DFT results

HSE06 on r2SCAN geometries predicts that an O atom (bonded to 1 In, 1 Ga and 1 Zn; 3.69 Å from the defect) at an O vacancy (charge +2; the missing O was bonded to 3 In; nearest metals In at 2.4 Å, In at 2.6 Å, In at 2.9 Å, Zn at 3.1 Å and In at 4.0 Å) in low-density amorphous InGaZnO4 (4.75 g/cm³) (remark: such values missed their lab check; a learned potential made the glass) has a ¹⁷O quadrupolar coupling constant C_Q of 5.33 MHz.